Calculations on VWO5 [Amm2] with DFT-r2SCAN yield a magnetic moment of 0.13 μ_B/atom.

With DFT-PBEsol, we obtain for Fe3Co3Mg2C2 [P4mm] (lattice parameters set to Fe3Co3Zn2C2 values) a magnetic moment of 0.50 μ_B/atom.

Calculations on FeIrNi2 [P-3m1] with DFT-PBE yield a magnetic moment of 1.14 μ_B/atom.

Calculations on Ag3MnI6O18 [P-1] with DFT-r2SCAN yield a magnetic moment of 0.14 μ_B/atom.